First-principles data

Crystal; System; Method; Remark; Result
unsupported 8-cation-layer (001) slab cleaved from ferroelectric o-Hf0.5Zr0.5O2 (Pca21); polar c axis, alternating Hf and Zr planes, relaxed in-plane lattice parameters, as-cut areas used, clean surfaces labeled by the as-cut polarization; r²SCAN+rVV10; "this method missed its lab check; the film left that phase as it relaxed, and what it became depends on the search"; "cation interlayer relaxation Δd_1,2 vs. bulk (counted from the P+ surface) 4.1 %; cation interlayer relaxation Δd_2,3 vs. bulk (counted from the P+ surface) 5.9 %; cation interlayer relaxation Δd_3,4 vs. bulk (counted from the P+ surface) 4.2 %; cation interlayer relaxation Δd_4,5 vs. bulk (counted from the P+ surface) 5.3 %; cation interlayer relaxation Δd_5,6 vs. bulk (counted from the P+ surface) 4.2 %; cation interlayer relaxation Δd_6,7 vs. bulk (counted from the P+ surface) 5.9 %"
freestanding (100)-oriented film of SnO2 in the α-PbO2 structure (Pbcn, 3 cation layers thick); indices based on a 4.7 × 5.7 × 5.2 Å unit cell, bare surfaces; r²SCAN+rVV10; this method missed its lab check; surface relaxation of the metal-layer spacing d_1,2 compared with the bulk crystal (first layer outermost, mean of both surfaces) -1.4 %
vacuum-separated HfO2 (112) slab containing 8 cation planes and constructed from the tetragonal structure (space group P42/nmc); atomic oxygen chemisorbed as peroxide, 1 per side in each 36 Å² surface cell, axes of the 3.6 × 3.6 × 5.2 Å cell; r²SCAN+rVV10; not checked against measurements; "surface relaxation of the metal-layer spacing d_1,2 compared with the bulk crystal (first layer outermost, mean of both surfaces) -14.4 %; surface relaxation of the metal-layer spacing d_2,3 compared with the bulk crystal (first layer outermost, mean of both surfaces) 6.2 %; surface relaxation of the metal-layer spacing d_3,4 compared with the bulk crystal (first layer outermost, mean of both surfaces) 2.0 %; surface relaxation of the metal-layer spacing d_4,5 compared with the bulk crystal (first layer outermost, mean of both surfaces) -3.3 %"
a free-standing (110) film of 8 cation layers cut from rutile (P42/mnm) GeO2; bare; r²SCAN+rVV10; this method missed its lab check; "surface relaxation of the metal-layer spacing d_1,2 compared with the bulk crystal (first layer outermost, mean of both surfaces) 0.8 %; surface relaxation of the metal-layer spacing d_2,3 compared with the bulk crystal (first layer outermost, mean of both surfaces) 0.3 %; surface relaxation of the metal-layer spacing d_3,4 compared with the bulk crystal (first layer outermost, mean of both surfaces) -0.1 %; surface relaxation of the metal-layer spacing d_4,5 compared with the bulk crystal (first layer outermost, mean of both surfaces) 0.1 %"